Computed values

Task: estimate the r2SCAN+rVV10 result for P6/mmm VB2(10-12) on Fm-3m Li3Sb(110), fit 2.
Answer: shortest interatomic distance across the interface 2.24 Å and interface dipole 0.183 eV

Q: What does r2SCAN+rVV10 give for bcc Cr(100)/cubic MgAl2O4(100), coincidence cell 2?
A: The shortest interatomic distance across the interface is 1.89 Å.

Q: What does r2SCAN+rVV10 give for cubic LaS(100)/cubic ZnSe(110)?
A: The shortest interatomic distance across the interface is 2.96 Å and the interface dipole is -2.51 eV.

Q: What does r2SCAN+rVV10 give for fcc Cu(111)/rhombohedral Al2O3(0001), coincidence cell 2?
A: The shortest interatomic distance across the interface is 2.37 Å and the interface dipole is 0.396 eV.

Q: What does r2SCAN+rVV10 give for hexagonal Nb2AlC(10-10)/rhombohedral BaGeF6(11-20)?
A: The shortest interatomic distance across the interface is 2.14 Å and the interface dipole is 0.799 eV.

Q: What does r2SCAN+rVV10 give for P63/mmc VP(10-10) on Fd-3m Si(100)?
A: The shortest interatomic distance across the interface is 2.22 Å and the interface dipole is 0.102 eV.

Q: What does r2SCAN+rVV10 give for hexagonal Mg(10-10)/monoclinic Ni3Sn4(100)?
A: The shortest interatomic distance across the interface is 2.49 Å.

Q: What does r2SCAN+rVV10 give for monoclinic MoO2(010)/pyroxene-type BiGaO3(010)?
A: The shortest interatomic distance across the interface is 3.05 Å and the interface dipole is 0.0492 eV.

Task: estimate the r2SCAN+rVV10 result for CsCl-type HoHg(100)/rock-salt MgO(100).
Answer: shortest interatomic distance across the interface 2.37 Å and interface dipole 2.12 eV

Q: What does r2SCAN+rVV10 give for Fm-3m Au(111) on Fd-3m La2Hf2O7(110)?
A: The shortest interatomic distance across the interface is 2.21 Å and the interface dipole is 1.39 eV.

Task: estimate the r2SCAN+rVV10 result for fcc Pt(100)/cubic BaZrO3(100), coincidence cell 2.
Answer: shortest interatomic distance across the interface 2.08 Å and interface dipole 1.95 eV

Task: estimate the r2SCAN+rVV10 result for hexagonal Ti(0001)/zinc-blende AlSb(111)A, coincidence cell 2.
Answer: shortest interatomic distance across the interface 2.67 Å

Task: estimate the r2SCAN+rVV10 result for P4/mmm TiAl(101) on Pnma MoO3(100).
Answer: shortest interatomic distance across the interface 1.84 Å and interface dipole -2.16 eV

Q: What does r2SCAN+rVV10 give for tetragonal FePd(100)/orthorhombic PtO2(100)?
A: The shortest interatomic distance across the interface is 1.92 Å and the interface dipole is -3.16 eV.

Task: estimate the r2SCAN+rVV10 result for hexagonal Co(10-11)/cubic Th3P4(110).
Answer: shortest interatomic distance across the interface 2.20 Å and interface dipole 0.769 eV

Task: estimate the r2SCAN+rVV10 result for Pm-3m HoHg(110) on I41/amd NbBO4(110).
Answer: shortest interatomic distance across the interface 2.15 Å